Computed values

periclase (MgO), Pd_{Mg}, charge +1, spin 1/2, about D4h symmetry, nucleus: Mg with 6 O at 2.05 to 2.11 Å, 4.26 Å from the atom with the most spin, mean of 2 alike | PBEsol on HSE06 geometries | ²⁵Mg quadrupolar coupling constant CQ -2.18 MHz | Voronoi atomic spin population ρ 0.011 electrons